DFT (r2SCAN) gives cubic MgHfIrPt [F-43m, No. 216] a reflectance (λ = 450 nm) of 34 %, a reflectance (λ = 550 nm) of 38 %, a reflectance (λ = 633 nm) of 61 % and a reflectance (λ = 650 nm) of 63 %.
DFT (r2SCAN) gives tetragonal LaPd7P2 [I4/mmm, No. 139] a reflectance (λ = 450 nm) of 47 %, a reflectance (λ = 550 nm) of 47 %, a reflectance (λ = 633 nm) of 46 % and a reflectance (λ = 650 nm) of 46 %.
DFT (r2SCAN) predicts that orthorhombic TaW3B4 [Pmm2, No. 25] has a reflectance (λ = 450 nm) of 52 %, a reflectance (λ = 550 nm) of 53 %, a reflectance (λ = 633 nm) of 59 % and a reflectance (λ = 650 nm) of 62 %.
DFT (r2SCAN) gives orthorhombic Fe5Zn3 [Cmmm, No. 65] a reflectance (λ = 450 nm) of 53 %, a reflectance (λ = 550 nm) of 61 %, a reflectance (λ = 633 nm) of 64 % and a reflectance (λ = 650 nm) of 64 %.
DFT (r2SCAN) gives NbPd2Ag [P4/mmm] a reflectance (λ = 450 nm) of 49 %, a reflectance (λ = 550 nm) of 55 %, a reflectance (λ = 633 nm) of 57 % and a reflectance (λ = 650 nm) of 58 %.
DFT (r2SCAN) predicts that orthorhombic Hf4AgN2 [Cmcm, No. 63] has a reflectance (λ = 450 nm) of 47 %, a reflectance (λ = 550 nm) of 47 %, a reflectance (λ = 633 nm) of 49 % and a reflectance (λ = 650 nm) of 50 %.
DFT (r2SCAN) predicts that tetragonal FeNi4Pt4 [I4/mmm, No. 139] has a reflectance (λ = 450 nm) of 66 %, a reflectance (λ = 550 nm) of 69 %, a reflectance (λ = 633 nm) of 71 % and a reflectance (λ = 650 nm) of 71 %.
DFT (r2SCAN) predicts that tetragonal Sc2MgIn9 [P4/mmm, No. 123] has a reflectance (λ = 450 nm) of 68 %, a reflectance (λ = 550 nm) of 75 %, a reflectance (λ = 633 nm) of 77 % and a reflectance (λ = 650 nm) of 77 %.
r2SCAN+rVV10 predicts that monoclinic Sr2ScZrAs4 [P2/m, No. 10] has a reflectance (λ = 450 nm) of 28 %, a reflectance (λ = 550 nm) of 37 %, a reflectance (λ = 633 nm) of 37 % and a reflectance (λ = 650 nm) of 36 %.
DFT (r2SCAN) predicts that PaFe2B6 [Immm] has a reflectance (λ = 450 nm) of 45 %, a reflectance (λ = 550 nm) of 56 %, a reflectance (λ = 633 nm) of 56 % and a reflectance (λ = 650 nm) of 55 %.
DFT (r2SCAN) gives filled skutterudite CaRu4P12 a reflectance (λ = 450 nm) of 44 %, a reflectance (λ = 550 nm) of 39 %, a reflectance (λ = 633 nm) of 35 % and a reflectance (λ = 650 nm) of 34 %.
DFT (r2SCAN) gives orthorhombic Ir2AuZn4 [Cmmm, No. 65] a reflectance (λ = 450 nm) of 40 %, a reflectance (λ = 550 nm) of 49 %, a reflectance (λ = 633 nm) of 53 % and a reflectance (λ = 650 nm) of 54 %.
DFT (r2SCAN) gives tetragonal LaPd8Cu4 [I4/mmm, No. 139] a reflectance (λ = 450 nm) of 53 %, a reflectance (λ = 550 nm) of 54 %, a reflectance (λ = 633 nm) of 57 % and a reflectance (λ = 650 nm) of 57 %.
DFT (r2SCAN) predicts that orthorhombic LaYPdAu [Amm2, No. 38] has a reflectance (λ = 450 nm) of 44 %, a reflectance (λ = 550 nm) of 47 %, a reflectance (λ = 633 nm) of 46 % and a reflectance (λ = 650 nm) of 47 %.
DFT (r2SCAN) predicts that Sr3In4 [Immm] has a reflectance (λ = 450 nm) of 51 %, a reflectance (λ = 550 nm) of 60 %, a reflectance (λ = 633 nm) of 57 % and a reflectance (λ = 650 nm) of 57 %.
DFT (r2SCAN) gives orthorhombic DyNi4Si [Cmmm, No. 65] a reflectance (λ = 450 nm) of 54 %, a reflectance (λ = 550 nm) of 61 %, a reflectance (λ = 633 nm) of 63 % and a reflectance (λ = 650 nm) of 64 %.